{"formula": "KInS2", "sg": "R-3m", "xc": "PBE", "calculated minimum direct band gap [eV]": 1.966}
{"formula": "Cu2Te", "sg": "Fm-3m", "case": "at 6 GPa", "xc": "PET-OMat-S (machine-learned potential)", "lowest q = 0 optical phonon frequency ν_opt (minus sign if imaginary) [cm⁻¹]": 112.3}